Simulation summary

Formula & Symmetry & Functional & Θ$_{D}$ (elastic) [K] \\
\hline
barium tungsten arsenide (BaWAs$_{3}$) & C2/m, No. 12 & PBEsol & 192.7 \\
N$_{2}$SiZn & R$\bar{3}$m, No. 166 & PBEsol & 754.8 \\
Zr2WN3 & Immm & PBEsol & 467.4 \\
CuZn2AlS4 & I-42m & PBEsol & 379.1 \\
CaO$_{7}$Si$_{2}$Sn & C2, No. 5 & PBEsol & 563.6 \\
Al$_{3}$AsBP$_{3}$ & Pm, No. 6 & MACE-MPA-0 (machine-learned potential) & 448.8 \\
Sc4N2O3 & C2/m & PBEsol & 661.4 \\
calcium aluminum bismuth oxide (CaAlBiO) & P6$_{3}$mc, No. 186 & PBEsol & 273.7 \\